Compound; Space group; System; Theory; Remark; Result
bare Ir(111) slab; -; "Cl atom (in Cl4W; bonded to W) of the adsorbed product of the step WCl5 → WCl4* + Cl*, 0.98 nm⁻² coverage"; r2SCAN ΔSCF on r2SCAN+rVV10 geometries; "its lab check passed, but had no case like this; the product may have lower forms"; Cl 2p3/2 core-level binding energy relative to EF (calibrated against one experimental peak) 198.09 eV
pristine GaAs (110) facet; -; F atom (bonded to As of the surface) of reacted ClF3 (split into Cl (on As), F (on As) and 2 × F (on Ga)), 0.74 nm⁻² coverage; r2SCAN+rVV10; other products may be lower; "d(F–As_surf) 1.78 angstrom; height h above the top non-H atom of the adsorbate-free slab 2.8 angstrom"
otherwise H-covered Ge(110); -; those unreacted Ge-H bonds that were held in place (9 per cell) around the step PH3(g) → PH2* + H* (at two bonded surface atoms (bare Ge and bare Ge)), 1.4 nm² cell; finite-field PBEsol; "not checked against measurements; another conformer than in r2SCAN+rVV10; the product may have lower forms; each bond is taken as a local mode"; total stretching-mode intensity IIR after the reaction step (surface-normal field) 117 km/mol
m-ZrO₂ (space group P21/c) with substitutional Al at 3.12% of cation sites and H at 1.56% of anion sites; -; fully relaxed Zr₃₁AlO₆₃H supercell, one special quasi-random structure; HSE06 on r2SCAN+rVV10 geometries; not checked against measurements; energy above the polar orthorhombic phase (Pca2_1) -60.3 meV per formula unit
niobium diboride; No. 191; Y diffusion via vacancies, Nb-site substitutional–vacancy pair, vacancy also on the Nb site; RPBE on r2SCAN geometries; the same calculation in r2SCAN missed its lab check; activation energy for diffusion with a frozen-in vacancy concentration 5.83 eV
O-doped Si₃Ge (P-4m2, 2.08% of Si sites substituted, 7.5×10²⁰ cm⁻³); -; chemically ordered alloy, neutral supercell dopants, site coordinated by 2 Si + 2 Ge, host r2SCAN lattice constants, mm2 site symmetry, SOC neglected; HSE06 on r2SCAN geometries; not checked against measurements; "CB velocity ratio (doped/undoped, corrected for zone folding, at the EF expected for 1 e⁻ per dopant) 0.91; unfolded conduction-band spectral weight at the Fermi level expected for one electron per dopant 86 %; oxygen admixture in the conduction band at the level reached if each dopant gave one electron 1.3 %; conduction-band character from the original atom on the dopant site before substitution, at the one-electron-per-dopant Fermi level 1.5 %"
OH-terminated m-HfO₂(1̄11) (terminal OH: 2.3 nm⁻², bridging OH: 2.3 nm⁻²); -; "surface Hf atom (bonded to 6 O, and to Cl of the adsorbate; 1.9 Å below the adsorbate-free surface's top heavy atom; one of 2 alike) beside the adsorbed product of the step O-MoCl4* + H2O → O-MoCl3(OH)* + HCl (earlier: MoCl5 binds at O-H and loses Cl as HCl), 0.76 nm⁻² coverage"; r2SCAN ΔSCF on r2SCAN+rVV10 geometries; "its lab check passed, but had no case like this; the product may have lower forms; less sure for a transition metal in a compound"; "Hf 4f7/2 BE shift from the substrate signal 0.10 eV; Hf 4f7/2 XPS shift due to initial-state effects, measured from the substrate's own peak 0.08 eV; final-state (screening) contribution to the Hf 4f7/2 binding energy shift from the substrate line 0.02 eV"
bare Si(111)-2×2 with adatoms; -; band of the rock of SiH3 bonded to Si (2 modes per cell) at the reacting site after the step SiH4(g) → SiH3* + H* (at an adatom and the nearest rest atom (bare Si and bare Si)), computational cell 1.5 nm² in area; r2SCAN+rVV10; "not checked against measurements; the product may have lower forms"; IR intensity per cell from the dynamic dipole normal to the surface 0.0 km/mol